Calculated properties

4H-SiC (space group P63mc), Si on C's site next to Ti on Si's site, 4H polytype, charge +1, spin 1/2, on the quasi-cubic site of C and the quasi-cubic site of Si, about C3v symmetry, nucleus: Si with 3 Si at 2.19 to 2.20 Å and 1 Ti at 2.49 Å, part of the defect and with the most spin
functional: r2SCAN on HSE06 geometries
remark: the isotropic part lacks core polarization
Si-29 contact hyperfine constant: -135 MHz
²⁹Si dipolar hyperfine coupling T (A∥ = a_iso + 2T): -50.4 MHz

amorphous In-Ga-Zn-O (In:Ga:Zn = 2:1:2), O atom (bonded to 3 In and 1 Ga; to 2 In and 1 Ga without the defect; 3.33 Å from the defect) at an O vacancy (charge 0; the missing O was bonded to 3 In and 1 Zn; nearest metals In at 1.7 Å, Zn at 1.8 Å, In at 2.1 Å, In at 2.6 Å and Zn at 3.5 Å)
functional: LAK on r2SCAN geometries
remark: such values missed their lab check; a learned potential made the glass
NQCC C_Q for ¹⁷O: -2.07 MHz

shorted metal-ferroelectric-metal structure of Pca2_1 Hf0.5Zr0.5O2(001) with Mo(110) as top and bottom electrodes, 8 cation planes thick, ordered alloy, bcc Mo strained to fit the film, abrupt single-domain model, polarization counted from cubic fluorite, with Hf in place of all the outermost cations at its top interface, at the bottom electrode
functional: TASK on r2SCAN+rVV10 geometries
remark: the same calculation in r2SCAN+rVV10 missed its lab check; includes any change in the interface's bonding
Φn(P away from electrode) − Φn(P toward electrode): -0.06 eV

a shorted capacitor of polar (Pca21) ZrO2 (111) between Ru(0001) electrodes, 6 cation planes thick, hcp Ru strained to fit the film, abrupt single-domain model, polarization counted from cubic fluorite, with 1/2 O removed for each outermost cation at its top interface, at the bottom electrode
functional: PBEsol with a finer k-mesh on r2SCAN+rVV10 geometries
remark: the same calculation in r2SCAN+rVV10 missed its lab check; includes any change in the interface's bonding
Φn(P away from electrode) − Φn(P toward electrode): -0.23 eV